formula	space group	system	method	remark	result
USn3	Pm-3m	-	PBEsol+SOC	not the ground state	DOS near E_F (about ±0.2 eV) 1.502 states/eV per atom; magnitude of the largest atomic orbital magnetic moment 1.550 μB
LaYRe2CSi2	Cm	-	SG4	-	DOS near E_F (about ±0.2 eV) 0.544 states/eV per atom
tetragonal V2ZrCo3 intermetallic	P4/mmm	-	DFT-HSE06	-	DOS near E_F (about ±0.2 eV) 0.365 states/eV per atom; DOS spin polarization near E_F 24.90 %; maximum local spin moment 1.820 μB
orthorhombic TiN2 (titanium nitride)	Pnnm	in the RuN2 lattice	DFT-r2SCAN	-	DOS near E_F (about ±0.2 eV) 0.108 states/eV per atom
Ni6In2SnSb	Pmm2	-	DFT-PBEsol	-	DOS near E_F (about ±0.2 eV) 0.601 states/eV per atom
trigonal TiWNbC3 (titanium tungsten niobium carbide)	P3m1	-	mBEEF	-	DOS near E_F (about ±0.2 eV) 0.353 states/eV per atom
AgZrPd2	P63/mmc	-	WC	-	DOS near E_F (about ±0.2 eV) 0.497 states/eV per atom
monoclinic NiGe (nickel germanide)	C2/m	-	DFT (LDA)	-	DOS near E_F (about ±0.2 eV) 0.376 states/eV per atom
tetragonal CuCoSn4 intermetallic	I422	-	MVS	-	DOS near E_F (about ±0.2 eV) 0.438 states/eV per atom
trigonal NbCr3Al2C2 (niobium chromium aluminum carbide)	P3m1	-	DFT-HSE06	-	DOS near E_F (about ±0.2 eV) 0.312 states/eV per atom; G_H 142.1 GPa; Young's modulus (Voigt–Reuss–Hill average) 347.0 GPa; C11 382.3 GPa; C12 110.1 GPa; C13 132.9 GPa
tetragonal UCo2Ge2 (uranium cobalt germanide)	I4/mmm	biaxially strained by +2.4% in the (001) plane	WC	doubtful: the cells may be in different spin or electronic states, so their differences needn't come from the stated change	DOS near E_F (about ±0.2 eV) 2.307 states/eV per atom; DOS spin polarization near E_F 38.34 %; maximum local spin moment 1.634 μB
Hf4TiTa	Amm2	-	DFT-r2SCAN	-	DOS near E_F (about ±0.2 eV) 1.580 states/eV per atom
tetragonal TaFe6Ga intermetallic	P4/mmm	+1.5% strain applied along the [001] axis	DFT-PBEsol	-	DOS near E_F (about ±0.2 eV) 0.705 states/eV per atom; DOS spin polarization near E_F -46.68 %; maximum local spin moment 2.108 μB; energy relative to the unstrained structure 0.954 meV/atom; uniaxial normal stress (compression negative) 2.069 GPa
tetragonal RhPt8 intermetallic	I4/mmm	[001] axis strained by +1.5%, remaining dimensions unchanged	vdW-DF-cx	-	DOS near E_F (about ±0.2 eV) 1.949 states/eV per atom
NaSnBi	P63mc	on the lattice of NaSnSb	DFT-PBEsol	-	DOS near E_F (about ±0.2 eV) 0.125 states/eV per atom
tetragonal PdCo4 intermetallic	I4/m	-	DFT-PBEsol	doubtful	DOS near E_F (about ±0.2 eV) 1.029 states/eV per atom; DOS spin polarization near E_F -72.16 %